- clean Ru(0001), surface Ru atom (bonded to 9 Ru, and to O of the adsorbate; level with the adsorbate-free surface's top heavy atom; one of 2 alike) beside intact adsorbed Si(nPr)(OMe)3, 0.63 nm⁻² coverage: RPBE ΔSCF on r2SCAN+rVV10 geometries (remark: its lab check passed, but had no case like this) Ru 3d5/2 binding energy (referenced to the Fermi level, calibrated to one measured line) 279.78 eV, Ru 3d5/2 BE shift from the substrate signal -0.22 eV